LDA predicts that MgPtO3 (space group No. 63) (remark: doubtful) has a hole mass (harmonic mean over directions) of 1.739 m_e.
r2SCAN+D3(BJ) gives Nb4Si3GeSe4 (space group I-42m) (remark: doubtful: the reference from which the result counts may be unsound) an energy of mixing from NbSiSe and NbGeSe in the P4/nmm structure of 0.236 meV/atom.
EAM (force field) predicts that CoPdNi2 (space group No. 160) ((0001) biaxial strain, ε = -1.2%) has a volume of 12.0 Å³/atom.
GGA-PBEsol predicts that Ga7AlAs7Bi (space group R3m) (remark: without LO-TO splitting) has a top optical phonon of 364 cm-1.
GGA-PBEsol predicts that BaLu2S4 (space group Fd-3m) has a lowest optical phonon at the zone centre (negative if imaginary) of 52.18 cm⁻¹, a mean electronic relative permittivity of 5.422, a long-wavelength refractive index (mean over directions) of 2.328 and a birefringence (extraordinary less ordinary index) of 0.000.
HSE predicts that RbNbO3 (space group R3m) (on the lattice of KNbO3) has a lowest optical phonon at the zone centre (negative if imaginary) of 175.3 cm⁻¹.
PET-OMat-S (machine-learned potential) gives ordered Zr0.25Hf0.75C (space group No. 47) a volume of 12.7 Å³/atom.
optPBE-vdW gives Ti2V2CN3 (space group No. 65) a density of states within about 0.2 eV of the Fermi level of 0.564 states/eV per atom.
HISS predicts that Cd4HgS3Te2 (space group No. 160) ([11-20]–[1-100] shear strain: +2.25%) has a theoretical smallest direct gap of 0.587 eV, an energy relative to the unstrained cell of 1.079 meV/atom and a shear stress of 0.508 GPa.
HSEsol gives SrCuAsF (space group P4/nmm) a density of states within about 0.2 eV of the Fermi level of 0.285 states/eV per atom.
DD-RSH-CAM predicts that Cs2RbIrH6 (space group No. 225) has a theoretical band gap of 5.89 eV.
GGA-PBEsol predicts that Ga2SSe2 (space group Imm2) has a shear modulus (Hill average) of 21.52 GPa, a Young's modulus (Hill average) of 52.94 GPa, a Poisson's ratio (Hill average) of 0.230, a longitudinal speed of sound in a polycrystal of 3.625 km/s and a transverse speed of sound in a polycrystal of 2.147 km/s.
HSE predicts that Cd5Hg2S6Se (space group No. 44) has an energy of formation of -0.63 eV/atom.
PET-MAD-S 1.6 (machine-learned potential) predicts that Be2Nb (space group No. 191) (remark: without LO-TO splitting) has a top optical phonon of 695 cm-1.
GGA-PBEsol predicts that AuBiTe2 (space group No. 166) (at the lattice parameters of InBiTe2) has a lowest optical phonon at the zone centre (negative if imaginary) of -30.14 cm⁻¹.
r2SCAN+SOC gives In4NPAs2 (space group P3m1) (-1.5% biaxial strain in the (10-10) plane) a volume of 24.0 Å³/atom.